{"compound": "CuYSrTe₃", "space_group": "Cmcm", "method": "HSE06", "high-frequency relative permittivity": 7.75, "n": 2.78, "linear birefringence": 0.141, "normal-incidence reflectivity from ε∞": 0.222, "electronic polarizability volume [Å³ per formula unit]": 29.1}
{"compound": "Mg₅CaS₆", "space_group": "C2/m", "method": "HSE06", "high-frequency relative permittivity": 4.91, "n": 2.22, "linear birefringence": 0.002, "normal-incidence reflectivity from ε∞": 0.143, "electronic polarizability volume [Å³ per formula unit]": 30.0}
{"compound": "CdCl2-type nickel iodide", "method": "r2SCAN+U+rVV10 and HSE06", "high-frequency relative permittivity": 5.53, "lattice contribution to the static dielectric constant": 1.67, "n": 2.35, "linear birefringence": 0.326, "normal-incidence reflectivity from ε∞": 0.163, "electronic polarizability volume [Å³ per formula unit]": 12.9}
{"compound": "half-Heusler NiDySb", "method": "HSE06", "high-frequency relative permittivity": 15.2, "n": 3.90, "linear birefringence": 0.000, "normal-incidence reflectivity from ε∞": 0.350, "electronic polarizability volume [Å³ per formula unit]": 12.4}